Computed values

crystal, space group, system, method, remark, result
Al5As2In2P5, R3m, -, r²SCAN, -, lattice constant a 3.995 Å; lattice constant c 68.65 Å
MnCo2Sn, P4/mmm, "Ge substituting for Sn, 12.5% Ge", GGA-PBEsol, -, lattice constant a 4.045 Å; lattice constant c 3.117 Å; mean distance from the doped site to its 14 nearest neighbours 2.673 Å; change in volume per atom -1.486 %
intermetallic ScAl2, P6_3/mmc, "substitutional tantalum on the scandium site, sublattice concentration 1/12", r²SCAN, -, lattice constant a 5.301 Å; lattice constant c 8.731 Å; mean distance from the doped site to its 16 nearest neighbours 3.111 Å; change in volume per atom -1.448 %
intermetallic BaGa3Al4, P4/mmm, -, r²SCAN, -, lattice constant a 4.580 Å; lattice constant c 8.011 Å
intermetallic MnFe6Pt2Ni, P4mm, "substitutional chromium on the iron site (next to 8 Fe and 4 Ni), x_Cr = 16.7%", GGA-PBEsol, doubtful, lattice constant a 2.573 Å; lattice constant c 17.72 Å; mean distance from the doped site to its 12 nearest neighbours 2.500 Å; change in volume per atom -1.356 %
BaCa2LaNi, P4/mmm, -, r²SCAN, -, lattice constant a 5.911 Å; lattice constant c 5.333 Å
ordered PbS0.6Se0.4, Fmmm, "substitutional phosphorus on the sulfur site (site 1 of 2), sublattice concentration 1/9", r²SCAN, -, lattice constant a 6.052 Å; lattice constant b 6.030 Å; lattice constant c 30.29 Å; mean distance from the doped site to its 6 nearest neighbours 2.958 Å; change in volume per atom -0.692 %
Ga4In2PSb5, P3m1, -, r²SCAN, -, lattice constant a 4.346 Å; lattice constant c 21.61 Å
PdAgS4, P2/c, -, r²SCAN, -, lattice constant a 7.899 Å; lattice constant b 4.053 Å; lattice constant c 8.609 Å
yttrium bismuth oxide Y2BiO2, I4/mmm, "substitutional nitrogen on the oxygen site, sublattice concentration 1/10", r²SCAN, -, lattice constant a 3.870 Å; lattice constant c 13.80 Å; mean distance from the doped site to its 4 nearest neighbours 2.175 Å; change in volume per atom 2.366 %
rubidium sodium rhodium bromide Rb2NaRhBr6, -, "(10-10) slab, thickness ≈ 13 Å, indices referred to the ordered cell", GGA-PBEsol, -, lattice constant a 7.034 Å; lattice constant b 7.314 Å; mean distance to the nearest neighbour 2.714 Å; height between the outermost atoms 10.45 Å
ordered Sc0.375In0.125Al0.5N, Pm, -, HSE, -, lattice constant a 7.739 Å; lattice constant b 3.297 Å; lattice constant c 7.777 Å